DFT results

Li2CdSnS4 (space group I-42m) (-1.5% biaxial strain in the (001) plane) was studied in GGA-PBEsol, where its energy difference ΔE with respect to the unstrained lattice equals 1.771 meV per atom and its average in-plane normal stress (+ tensile, − compressive) equals -0.866 GPa.